1. RbNiCrF6 (Imma): r2SCAN+U ΔH_f -2.9 eV per atom